rev-vdW-DF2//r²SCAN+rVV10 run on amorphous SiO2 with 4.1 OH per nm², reaction O-H* + RuO4 → O-RuO3(OH)* at a full inhibitor layer of butyl(dimethylamino)dimethylsilane (bound by SiMe2(nBu)(NMe2) + H* → SiC6H15* + C2H7N; 2.1 per nm²), less one molecule per cell,, 1.45 nm² cell (remark: not checked against measurements; one patch of a glass that a learned potential made; the slab has a lower form) finished: transition-state energy referenced to the reactants at infinite separation = 1.02 eV, activation energy Ea referenced to the adsorbed state = 1.40 eV, shift of the transition-state energy by the inhibitor, inhibited less uninhibited surface, each at its best site = 0.31 eV, reaction energy from the separated reactants to the adsorbed products = 0.90 eV
ωB97M-V//r²SCAN+rVV10 run on amorphous HfO₂ film surface with an areal OH density of 6.7/nm², reaction O-H* + HfCp(NMe2)3 → O-Hf(C5H5)(NMe2)2* + HNMe2 (HfCp(NMe2)3 = (cyclopentadienyl)tris(dimethylamido)hafnium) at a full inhibitor layer of benzenethiol (bound by PhSH + OH* → C6H5S* + H2O; 4.2 per nm²), simulation cell cross-section 1.19 nm² (remark: not checked against measurements; a higher saddle may lie on the way; a surface atom is drawn up, over an unknown barrier; an unconfirmed saddle; one patch of a glass that a learned potential made) finished: transition-state energy referenced to the reactants at infinite separation = 2.08 eV, activation energy Ea referenced to the adsorbed state = 3.04 eV, shift of the transition-state energy by the inhibitor, inhibited less uninhibited surface, each at its best site = 3.89 eV